Simulation summary

PBEsol run on CoCuAl (space group P4/nmm) finished: electronic density of states near the Fermi level (within about 0.2 eV) = 0.721 states/eV per atom, spin polarization near EF = -54.08 %, shear modulus (VRH average) = 71.14 GPa, Hill Young's modulus EH = 186.7 GPa, elastic constant C11 = 199.4 GPa, elastic constant C12 = 153.9 GPa
LDA run on rutile IrO2, sheared by +3.38% between the [100] and [001] axes finished: electronic density of states near the Fermi level (within about 0.2 eV) = 0.483 states/eV per atom
r2SCAN run on Sc4PAsBi2 (space group P2/m), external pressure of 0.5 GPa finished: electronic density of states near the Fermi level (within about 0.2 eV) = 0.220 states/eV per atom
PBEsol run on VAu (space group Pmma) finished: electronic density of states near the Fermi level (within about 0.2 eV) = 1.049 states/eV per atom, average Fermi velocity = 2.663 10⁵ m/s, shear modulus (VRH average) = 64.43 GPa, Hill Young's modulus EH = 174.8 GPa, Voigt-Reuss-Hill Poisson ratio ν_VRH = 0.357, longitudinal sound speed in the polycrystalline material = 4.558 km s⁻¹
mBEEF run on Sn3Ge2Pb (space group I-4m2) finished: electronic density of states near the Fermi level (within about 0.2 eV) = 0.095 states/eV per atom
PBEsol run on Cu6In2N (space group Fm-3m) (remark: doubtful) finished: electronic density of states near the Fermi level (within about 0.2 eV) = 0.474 states/eV per atom
r2SCAN+SOC run on Ti3MoSi2 (space group Cmmm) finished: electronic density of states near the Fermi level (within about 0.2 eV) = 0.801 states/eV per atom
r2SCAN run on PdAuIn4 (space group P4/mmm) finished: electronic density of states near the Fermi level (within about 0.2 eV) = 0.321 states/eV per atom